At the r2SCAN level, 99Ru Mössbauer spectroscopy of NiRu2Ir3 (C2/m) shows a chemical isomer shift of Ru relative to ruthenium metal of -0.11 mm/s, a signed quadrupole coupling constant (QCC) of Ru of -0.23 mm/s, a V_zz(Ru) of -2.97 ×10²¹ V/m² and an EFG asymmetry (Ru) of 0.33.

At the r2SCAN level, the 99Ru Mössbauer spectrum of SrRu2Al2B (P4/mmm) shows a chemical isomer shift of Ru relative to ruthenium metal of -0.27 mm/s, a signed quadrupole coupling constant (QCC) of Ru of 0.60 mm/s, a V_zz(Ru) of 7.79 ×10²¹ V/m² and an EFG asymmetry (Ru) of 0.60.